DFT results

Within DFT-r2SCAN, Sb substituting for Co in C15 NbCo2 [Fd-3m] (6.25% Sb) is found to have an electronic DOS in a window of about ±0.4 eV centered on the Fermi energy of 1.347 states/eV per atom.